First-principles data

Task: estimate the r2SCAN result for a Ga atom (bonded to 4 O; 3.09 Å from the defect) at interstitial H (charge -1; as a hydroxyl; nearest metals Ga at 2.3 Å, Ga at 2.4 Å, Ga at 3.0 Å, Ga at 3.0 Å and Ga at 3.1 Å) in amorphous InGaZnO4 of low density (5.53 g/cm³) (remark: not checked against measurements; a learned potential made the glass; metals trap two of the electrons, and in HSE06 such forms are almost never as stable as charge +1; includes a lasting rearrangement of the glass; without the cell's charged background, about 0.2 eV higher per unit of positive charge; with the core hole its sign may differ).
Answer: Ga 1s binding energy shift without final-state effects, relative to the Ga average in the defect-free film 0.46 eV and initial-state contribution to the Ga 1s binding energy shift, referenced to the same atom with no defect present 0.15 eV